{"formula": "dmpd adsorbed on Ru(0001)", "case": "dmpd: 2,4-dimethylpentadienyl", "xc": "rev-vdW-DF2", "closest C(ads)–Ru(surf) contact [Å]": 2.13, "closest H(ads)–Ru(surf) contact [Å]": 2.01, "d(C–H) in the adsorbate [Å]": 1.14, "longest C-C bond length in the adsorbate [Å]": 1.51}